Computed values

Within DFT-HSE06, the (110) face of CaSrGe (F4̄3m, No. 216) (film thickness 5.2 Å) is found to have a calculated band gap of 0.56 eV.